Calculated properties

## NbP (niobium phosphide) (I41md), free-standing (100) slab, 0.67 nm thick,, thickness: 4 atomic layers, adsorbate: F (ordered, top side only), coverage: 2.6 atoms/nm²
PBEsol on rescaled r²SCAN geometries results
remark: not checked against measurements
adsorption energy per F atom relative to ½ F2 (negative = bound, no ZPE): -4.94 eV

## TaAs (tantalum arsenide) (I41md), free-standing (001) slab, 1.17 nm thick,, asymmetric slab of 8 atomic layers, ordered F adlayer (8.4 atoms/nm²) on the Ta-terminated top surface
r²SCAN results
remark: not checked against measurements; for the clean film: magnetic here, unlike the bulk, perhaps spuriously
adsorption energy per F atom relative to ½ F2 (negative = bound, no ZPE): -5.05 eV